{"compound": "amorphous Si3N4 film surface with NH2 and NH site densities of 4.3 and 4.3 nm⁻², respectively", "system": "reaction N-H* + MoO2(acac)2 → N-MoO(OH)(acac)2* (MoO2(acac)2 = bis(acetylacetonato)dioxomolybdenum), 2.33 nm² cell", "method": "rev-vdW-DF2//r2SCAN+rVV10", "remark": "not checked against measurements; its edge-sharing tetrahedra may be unusually reactive; one patch of a glass that a learned potential made; the slab has a lower form", "E(adsorbed products) − E(separated reactants), with the surface annealed [eV]": -0.57}
{"compound": "Y-doped rutile TiO2 with 2 Y replacing Ti and 1 O vacancy per 24 formula units", "system": "lowest arrangement found, stress-free, space group P1, the ideal rutile cell's axes a ≤ b", "method": "DFT (PBEsol)", "remark": "the same calculation in r2SCAN+rVV10 missed its lab check; the rutile cell can't hold a distortion that may lower it; the cell is polar, so this may be a frozen ferroelectric's response; undoped rutile TiO2 comes out much too soft", "soft phonon frequency for polarization along a [1/cm]": 118, "polar soft-mode frequency ωSM along b [1/cm]": 52, "soft-mode frequency along the c axis [1/cm]": 36, "ratio of the soft-mode dielectric strength to the ionic permittivity along a": 0.08, "soft-mode share of the b-axis lattice permittivity": 0.11, "soft-mode fraction of the ionic dielectric tensor component ε_ion,cc": 0.47}
{"compound": "amorphous InGaZnO4 with 6.9 OH per nm²", "system": "surface Zn atom (bonded to 3 O, and to N of the adsorbate; 1.0 Å below the adsorbate-free surface's top heavy atom) beside intact adsorbed SiMe2(NMe2)2, coverage 0.86 per nm²", "method": "PBEsol ΔSCF on r2SCAN+rVV10 geometries", "remark": "its lab check passed, but had no case like this; one small patch, and a learned potential made the glass; the surface is metastable, as it has a lower form; its calibration, in a metal, may not carry over; a bond of the surface opens", "BE(Zn 2p3/2) relative to E_vac of the surface prior to adsorption (single-line experimental calibration) [eV]": 1025.72}
{"compound": "oxygen vacancy near the a-Al2O3/a-SiO2 interface", "system": "6.1 Å into the amorphous SiO2 from interface 1, total charge 0, reaction: among the atoms of Si-Si + H2, a step that breaks H-H and forms Si-H and Si-H", "method": "hybrid DFT (HSE06)", "remark": "one path at one site in one model; may include a change elsewhere in the stack; not checked against measurements", "reaction energy [eV]": -3.00}
{"compound": "C2H6 adsorbed on Pt(111)", "method": "r2SCAN+rVV10//rev-vdW-DF2", "remark": "the same calculation in rev-vdW-DF2 missed its lab check", "adsorption energy E_ads (negative = bound) [eV]": -0.39, "energy of formation from CH4(g) and H2(g) [eV]": 0.42}
{"compound": "amorphous HfO2 with 6.7 OH/nm²", "system": "reaction O-H* + HfCp(NMe2)3 → O-Hf(C5H5)(NMe2)2* + HNMe2 (HfCp(NMe2)3 = (cyclopentadienyl)tris(dimethylamido)hafnium) at a full inhibitor layer of butyl(dimethylamino)dimethylsilane (bound by SiMe2(nBu)(NMe2) + H* → SiC6H15* + C2H7N; 2.5 per nm²), less one molecule per cell,, 1.19 nm² cell, gas at 10 Pa", "method": "transition-state theory on HSE06-D3(BJ)//r2SCAN+rVV10", "remark": "not checked against measurements; one patch of a glass that a learned potential made; with estimated vibrations", "lg(r_net / s⁻¹) per site, competing pathways excluded, T = 150 °C": -6.5, "lg(r_net / s⁻¹) per site, competing pathways excluded, T = 250 °C": -6.4, "lg(r_net / s⁻¹) per site, competing pathways excluded, T = 350 °C": -6.3}
{"compound": "Cl/Si(001)-(2×1), Cl-covered everywhere but the reaction site", "system": "reaction Ge2H6(g) → GeH3* + GeH3* (dissociative adsorption) at the two atoms of one dimer (bare Si and bare Si), 2.36 nm² cell", "method": "r2SCAN+rVV10", "TS bond distance Ge-Si, shorter of the two bonds formed in the reaction [angstrom]": 2.57, "TS bond distance Ge-Si, longer of the two bonds formed in the reaction [angstrom]": 3.39, "transition-state interatomic distance of the Ge–Ge bond broken in the reaction [angstrom]": 2.61, "lower bound on the TS imaginary frequency [1/cm]": 346}
{"compound": "CaAu5", "space_group": "F-43m", "system": "r2SCAN structure", "method": "DFT (r2SCAN)", "ρ₀λ figure of merit in the constant-mean-free-path approximation [×10⁻¹⁶ Ω m²]": 19.9}
{"compound": "InGaZnO4 (space group R3m) doped with 3.1×10²¹ cm⁻³ Sb on 25% of the Zn sites", "system": "crystal with Ga and Zn in separate layers, periodic array of neutral dopants, at the undoped r2SCAN lattice, site symmetry m, no spin-orbit coupling", "method": "HSE06 on r2SCAN geometries", "remark": "this method missed its lab check", "calculated ΔEg (undoped host, same electron density, jellium background) [eV]": -0.244, "upward shift of the absorption onset energy (pristine host, same electron density, uniform neutralising background) [eV]": 1.878, "conductivity effective mass of the undoped host with an equal electron concentration in jellium [m_e]": 0.610, "unscreened Drude plasma energy with the dopants replaced by jellium at the same free-electron density [eV]": 2.63}
{"compound": "CdS (cadmium sulfide)", "space_group": "P6_3mc", "system": "(10-10) inversion domain boundary with the IDB* structure, under 3% compressive strain along the plane's normal, counting the work against that constant stress", "method": "DFT (r2SCAN)", "expansion normal to the fault plane [angstrom]": 0.10}
{"compound": "EtOH adsorbed on bare monoclinic ZrO2(-111)", "system": "coverage 0.75 per nm², intact", "method": "rev-vdW-DF2//r2SCAN+rVV10", "adsorption energy (negative if bound) [eV]": -1.34}
{"compound": "3C-SiC (F-43m) with B on 3.7% of the Si sites (1.8×10²¹ cm⁻³)", "system": "periodic array of neutral dopants, at the undoped r2SCAN lattice, no spin-orbit coupling", "method": "HSE06 on r2SCAN geometries", "remark": "this method missed its lab check", "calculated Eg(doped) − Eg(undoped), taken between host-like band edges [eV]": -0.092}